| compound | space group | case | theory | remark | electron effective mass m* [m0] |
|---|---|---|---|---|---|
| C12H12Cl4N2Pd | #2 | - | rev-vdW-DF2 | - | 1.01 |
| YAl3B2N6 | P3m1 | at 10 GPa | DFT (r2SCAN) | doubtful | 1.82 |
| Cd3GeS3Te | Amm2 | -3% biaxial strain in the (001) plane | hybrid DFT (HSE06) | - | 0.37 |
| C8H20Cl4Se2Sn | #14 | - | rVV10 | - | 1.53 |
| C3Se8 | P-1 | at 1 GPa | DFT (r2SCAN) | - | 1.42 |
| HfIn2MgO6 | #148 | -1.5% [1-100] uniaxial strain | GLLB-SC | - | 0.40 |
| Al4As8Ga3In | #160 | - | DFT (r2SCAN) | - | 0.09 |
| In3ScO6 | R-3 | - | vdW-DF2 | - | 0.25 |
| CuO7S2 | #2 | - | GAM | doubtful: the gap is so narrow that the bands may be inverted | 2.44 |
| C4H10NO5Re | #29 | under 2 GPa | HSE06+D3 | doubtful | 7.66 |
| MgP4O8 | P-1 | - | DFT (r2SCAN) | doubtful | 7.50 |
| S2Sn | #227 | under 3 GPa | MN15-L | - | 0.37 |
| H2O6P2Zr | #164 | -1.6% (0001) biaxial strain | r²SCAN+D3(BJ) | doubtful | 1.22 |
| BaO6PbSn2 | #38 | - | PBEsol+U | - | 0.29 |
| orthorhombic GeSr2 | - | in the unit cell of Sr2Si | WC | - | 0.16 |
| SnGe4S3Te2 | R3m | +1.6% biaxial strain in the (0001) plane | TPSS | - | 0.32 |
| C22H8NiO6S12 | #14 | - | r²SCAN+D3(BJ) | doubtful: the result may have an error that comes from the set-up or the analysis | 2.13 |
| ordered TlBr0.8I0.2 | #12 | +1.5% (001) biaxial strain | DFT (PBEsol) | - | 0.30 |
| Ca4SnTe5 | #139 | under 3 GPa | DFT (PBEsol) | - | 0.33 |
| BaO8P2Si | #12 | -0.8% (001) biaxial strain | DFT (PBEsol) | - | 0.51 |
| Ba3BiNa3Sb2 | #189 | +1.2% shear, axes [11-20] and [0001] | hybrid DFT (HSE06) | - | 0.15 |
| Br3CsPb | #127 | -2% [001] uniaxial strain | DFT (r2SCAN) | doubtful: the result may have an error that comes from the set-up or the analysis | 0.27 |
| H7NSSi2 | #9 | +1.5% biaxial strain parallel to (001), zero out-of-plane strain | hybrid DFT (HSE06) | - | 0.58 |
| monoclinic AgCNS | - | - | DFT (r2SCAN) | - | 0.69 |